Computed values

Fe3Co (space group Cmmm), (010) surface, 4.0 Å film by DFT-PBE → total magnetic moment per atom 2.47 μB per atom
tetragonal magnesium cadmium selenide (MgCdSe2) (space group I-42d), (110) slab, 4.2 Å film by DFT-PBEsol → surface energy γ 0.36 J/m^2